Computed values

one-shot HSE06 on r²SCAN+rVV10 orbitals and geometries gives a slab model of the monoclinic HfO2 (-111) surface (P21/c, free-standing, 8 cation layers) (H2O adsorbed on both faces, 4 per 44 Å² on each) (remark: not checked against measurements) a relative energy (references: bulk monoclinic P21/c and free H2O, 0 K) of -52.0 meV per cation.

HSE06 on r²SCAN+rVV10 geometries gives a free-standing (001) slab of tetragonal (P42/nmc) Hf0.5Zr0.5O2 with 4 cation layers (3.6 x 3.6 x 5.2 Å reference cell for hkl, interleaved Hf and Zr planes, top and bottom surfaces each with 2 H2O adsorbed per 26 Å² cell) (remark: not checked against measurements; it may have no barrier to the lower form; only metastable) a relative energy (references: bulk monoclinic P21/c and free H2O, 0 K) of 171.8 meV per cation.

r²SCAN+rVV10 predicts that a slab model of the monoclinic ZrO2 (110) surface (P21/c, free-standing, 8 cation layers) (H2O adsorbed on both faces, 5 per 39 Å² on each) (remark: not checked against measurements) has a relative energy (references: bulk monoclinic P21/c and free H2O, 0 K) of -268.2 meV per cation.